Sc3ZnO (space group P63/m) | r2SCAN | compression modulus: 94 GPa
GaIr2Ta2Sb (space group I-42d, No. 122) | r2SCAN | compression modulus: 202 GPa
Pt3Rh4 (space group Imm2, No. 44) | r2SCAN | compression modulus: 271 GPa
Mo15Ta (space group Pm-3m, No. 221) | r2SCAN | compression modulus: 268 GPa
4Hb-TaS2 | r²SCAN+rVV10 | compression modulus: 52 GPa
CaPt4In (space group F-43m) | r2SCAN | compression modulus: 158 GPa
BiGa3B4O12 (space group R32, No. 155) | r2SCAN | compression modulus: 192 GPa
Ru2Gd5 (space group C2/c, No. 15) | r2SCAN | compression modulus: 59 GPa
B2 AlPd (space group Pm-3m, No. 221) | r2SCAN | compression modulus: 172 GPa
Bi2GaBa (space group C2/c, No. 15) | r²SCAN+rVV10 | compression modulus: 33 GPa
PdNi3TiHf2As4 (space group Pm, No. 6) | r2SCAN | compression modulus: 146 GPa
Ag2P2O5F2 (space group C2/c, No. 15) | r²SCAN+rVV10 | compression modulus: 41 GPa